Calculated properties

D1a Ni4W; r2SCAN; formation energy: -0.06 eV per atom